DFT results

| Compound | Case | Method | Remark | Result |
|---|---|---|---|---|
| CH$_{3}$NC(CH$_{3}$)NCH$_{2}$(ads) → CH$_{3}$NC(CH$_{3}$)N(ads) + CH$_{2}$(ads) on ScSi(010) (Sc/Si termination, cell axes c < a < b) | - | harmonic transition-state theory on r2SCAN+rVV10//rev-vdW-DF2 | the same calculation in rev-vdW-DF2 missed its lab check on barriers | log₁₀ of the forward rate constant k$_{f}$ (s⁻¹) at 200 °C -0.6; log₁₀ of the forward rate constant k$_{f}$ (s⁻¹) at 300 °C 1.9; log₁₀ of the forward rate constant k$_{f}$ (s⁻¹) at 400 °C 3.7; log10 of the reverse rate constant in s⁻¹ at 300 °C, per site at unit coverages -1.1; reactive sticking coefficient at 300 °C (log10) 0.0 |
| the reaction IrO(chd)* → IrO* + chd* on Ir(211) | chd: 1,3-cyclohexadiene | harmonic transition-state theory on r2SCAN+rVV10//rev-vdW-DF2 | the same calculation in rev-vdW-DF2 missed its lab check on barriers; an adsorbate's ring lies on the surface, and has nearly left its metal; DFT didn't follow the whole path | log₁₀ of the forward rate constant k$_{f}$ (s⁻¹) at 200 °C 12.0; log₁₀ of the forward rate constant k$_{f}$ (s⁻¹) at 300 °C 12.1; log₁₀ of the forward rate constant k$_{f}$ (s⁻¹) at 400 °C 12.2 |
| the reaction H2* → 2 H* on Al/Ir-terminated IrAl(110) precovered with 3.9 Al per nm² | 1.02 nm² cell | harmonic transition-state theory on RPBE//rev-vdW-DF2 | - | log₁₀ of the forward rate constant k$_{f}$ (s⁻¹) at 200 °C -3.2; log₁₀ of the forward rate constant k$_{f}$ (s⁻¹) at 300 °C -1.0; log₁₀ of the forward rate constant k$_{f}$ (s⁻¹) at 400 °C 0.6; log10 of the reverse rate constant in s⁻¹ at 300 °C, per site at unit coverages -9.7; reactive sticking coefficient at 300 °C (log10) -13.4 |
| (CH3)2NNH2(ads) → CH3N(CH2)NH2(ads) + H(ads) on Ru(0001) at a CH2CHCH2 precoverage of 2.9 nm⁻² | cell cross-section 1.02 nm^2 | harmonic transition-state theory on RPBE//rev-vdW-DF2 | may be too fast, as any rise to the separated fragments isn't counted; the reactant is unbound in this method, so this means little | log₁₀ of the forward rate constant k$_{f}$ (s⁻¹) at 200 °C 3.6; log₁₀ of the forward rate constant k$_{f}$ (s⁻¹) at 300 °C 5.2; log₁₀ of the forward rate constant k$_{f}$ (s⁻¹) at 400 °C 6.3 |
| surface reaction SiHF$_{3}$_ads → SiHF$_{2}$_ads + F_ads on single-crystal Pt(111) | - | harmonic transition-state theory on RPBE//rev-vdW-DF2 | it probably has a faster way to split; DFT didn't follow the whole path; the reactant is unbound in this method, so this means little | log₁₀ of the forward rate constant k$_{f}$ (s⁻¹) at 200 °C -3.9; log₁₀ of the forward rate constant k$_{f}$ (s⁻¹) at 300 °C -1.2; log₁₀ of the forward rate constant k$_{f}$ (s⁻¹) at 400 °C 0.6 |
| decomposition of surface-bound SiBrCH3 to surface-bound SiCH3 and Br on Si-terminated ZrSi2(021) (c < a < b) | - | harmonic transition-state theory on RPBE//rev-vdW-DF2 | - | log₁₀ of the forward rate constant k$_{f}$ (s⁻¹) at 200 °C 9.0; log₁₀ of the forward rate constant k$_{f}$ (s⁻¹) at 300 °C 9.6; log₁₀ of the forward rate constant k$_{f}$ (s⁻¹) at 400 °C 10.1; log10 of the reverse rate constant in s⁻¹ at 300 °C, per site at unit coverages 2.9 |
| reaction Zr(CH3O)* → Zr* + CH3O* on Al-terminated D023-ZrAl3(110) | - | harmonic transition-state theory on rev-vdW-DF2 | this method missed its lab check on barriers | log₁₀ of the forward rate constant k$_{f}$ (s⁻¹) at 200 °C -2.8; log₁₀ of the forward rate constant k$_{f}$ (s⁻¹) at 300 °C -0.3; log₁₀ of the forward rate constant k$_{f}$ (s⁻¹) at 400 °C 1.5; log10 of the reverse rate constant in s⁻¹ at 300 °C, per site at unit coverages 5.0 |
| surface step Si$_{3}$H$_{8}$* + Cl* → SiH$_{3}$SiH$_{2}$SiH$_{2}$* + HCl* on the Si/Ti-terminated (131) surface of C54 TiSi$_{2}$, indexed with a < b < c | - | harmonic transition-state theory on RPBE//rev-vdW-DF2 | close to its periodic image, so may depend on the cell's size; a reactant or product has no intact minimum | log10 k$_{fwd}$ (s⁻¹ per site, unit coverages) at 200 °C -10.1; log10 k$_{fwd}$ (s⁻¹ per site, unit coverages) at 300 °C -6.0; log10 k$_{fwd}$ (s⁻¹ per site, unit coverages) at 400 °C -3.2 |
| reaction Rh(C2H4)2(acac)* → Rh(C2H4)(acac)* + C2H4* on Rh(111) precovered with 7.6 CO per nm² | 1.57 nm² cell, acac: acetylacetonate | harmonic transition-state theory on RPBE//rev-vdW-DF2 | the barrier may be far too high, as the path may not begin at the reactant's lowest pose; a lower path may have been missed; no saddle was found on the path; may be too fast, as any rise to the separated fragments isn't counted; the reactant is unbound in this method, so this means little | log₁₀ of the forward rate constant k$_{f}$ (s⁻¹) at 200 °C 13.0; log₁₀ of the forward rate constant k$_{f}$ (s⁻¹) at 300 °C 13.1; log₁₀ of the forward rate constant k$_{f}$ (s⁻¹) at 400 °C 13.1 |
| Hf(NH$_{3}$)Br* → HfBr* + NH$_{3}$* on Hf/N-terminated HfN(100) | - | harmonic transition-state theory on optB88-vdW//rev-vdW-DF2 | the same calculation in rev-vdW-DF2 missed its lab check on barriers | log₁₀ of the forward rate constant k$_{f}$ (s⁻¹) at 200 °C 4.6; log₁₀ of the forward rate constant k$_{f}$ (s⁻¹) at 300 °C 5.9; log₁₀ of the forward rate constant k$_{f}$ (s⁻¹) at 400 °C 6.9; log10 of the reverse rate constant in s⁻¹ at 300 °C, per site at unit coverages 6.8 |
| reaction Co(Me-amd)2* → Co(CH3NC(CH3)NCH2)(Me-amd)* + H* on Co/Si-terminated CoSi(100) precovered with 6.4 Cl per nm² | 1.56 nm² cell, Me-amd: N,N'-dimethylacetamidinate | harmonic transition-state theory on RPBE//rev-vdW-DF2 | the barrier may be far too high, as the path may not begin at the reactant's lowest pose; the surface itself rearranges; the layer rearranges into a higher form than its reference, and a lower one may exist; the barrier may be too low, as DFT didn't follow the whole path; may be too fast, as any rise to the separated fragments isn't counted; the reactant is unbound in this method, so this means little | log₁₀ of the forward rate constant k$_{f}$ (s⁻¹) at 200 °C 2.9; log₁₀ of the forward rate constant k$_{f}$ (s⁻¹) at 300 °C 4.7; log₁₀ of the forward rate constant k$_{f}$ (s⁻¹) at 400 °C 6.0 |
| dissociation of adsorbed NbBr$_{5}$ into adsorbed NbBr$_{4}$ and Br on the I-covered, Si-terminated NbSi$_{2}$(10-12) surface (5.2 I nm⁻²) | periodic surface cell of 1.53 square nanometres | harmonic transition-state theory on rev-vdW-DF2 | this method missed its lab check on clean surfaces' barriers; an adsorbed state may be short-lived; the saddle has no imaginary mode on a rigid slab; the surface itself rearranges; the layer rearranges into a higher form than its reference, and a lower one may exist; may be too fast, as any rise to the separated fragments isn't counted | log₁₀ of the forward rate constant k$_{f}$ (s⁻¹) at 200 °C -1.7; log₁₀ of the forward rate constant k$_{f}$ (s⁻¹) at 300 °C 0.4; log₁₀ of the forward rate constant k$_{f}$ (s⁻¹) at 400 °C 1.9 |
| reaction Cu(iPr-amd)* → Cu(CH3CH(CH2)NC(CH3)NCH(CH3)CH3)* + H* on Al-terminated θ-CuAl2(001) precovered with 1.1 iPr-amd per nm² | 1.83 nm² cell, iPr-amd: N,N'-diisopropylacetamidinate | harmonic transition-state theory on rev-vdW-DF2 | this method missed its lab check on clean surfaces' barriers; may be too fast, as any rise to the separated fragments isn't counted | log₁₀ of the forward rate constant k$_{f}$ (s⁻¹) at 200 °C -3.0; log₁₀ of the forward rate constant k$_{f}$ (s⁻¹) at 300 °C -0.3; log₁₀ of the forward rate constant k$_{f}$ (s⁻¹) at 400 °C 1.5; log10(s$_{r}$) at 300 °C, with s$_{r}$ the reactive sticking coefficient without blocking by the layer 0.0 |
| the reaction Sc(Me-amd)3* + H* → Sc(Me-amd)2* + HMe-amd* on Al/Sc-terminated Al3Sc(111) precovered with 6.9 H per nm² | 2.03 nm² cell, HMe-amd: N,N'-dimethylacetamidine, Me-amd: N,N'-dimethylacetamidinate | harmonic transition-state theory on rev-vdW-DF2 | this method missed its lab check on clean surfaces' barriers; the search may have missed a lower arrangement of the layer; the barrier may be too low, as DFT didn't follow the whole path; a lower path may have been missed; only an estimate, as no saddle converged; may be too fast, as any rise to the separated fragments isn't counted | log10 k$_{fwd}$ (s⁻¹ per site, unit coverages) at 200 °C -0.1; log10 k$_{fwd}$ (s⁻¹ per site, unit coverages) at 300 °C 2.2; log10 k$_{fwd}$ (s⁻¹ per site, unit coverages) at 400 °C 3.9 |
| elementary step AlH$_{2}$(CH$_{3}$)* + * → AlH(CH$_{3}$)* + H* on Ni$_{2}$Al$_{3}$(10-11) with Al termination | - | harmonic transition-state theory on rev-vdW-DF2 | this method missed its lab check on barriers | log₁₀ of the forward rate constant k$_{f}$ (s⁻¹) at 200 °C 10.3; log₁₀ of the forward rate constant k$_{f}$ (s⁻¹) at 300 °C 10.8; log₁₀ of the forward rate constant k$_{f}$ (s⁻¹) at 400 °C 11.2; log10 of the reverse rate constant in s⁻¹ at 300 °C, per site at unit coverages 9.9; reactive sticking coefficient at 300 °C (log10) 0.0 |
| the reaction COH* → CO* + H* on Al/Cu-terminated η2-CuAl(001) (axes b < c < a) | - | harmonic transition-state theory on optB88-vdW//rev-vdW-DF2 | the same calculation in rev-vdW-DF2 missed its lab check on barriers | log₁₀ of the forward rate constant k$_{f}$ (s⁻¹) at 200 °C 6.7; log₁₀ of the forward rate constant k$_{f}$ (s⁻¹) at 300 °C 7.8; log₁₀ of the forward rate constant k$_{f}$ (s⁻¹) at 400 °C 8.6; log10 of the reverse rate constant in s⁻¹ at 300 °C, per site at unit coverages -2.1 |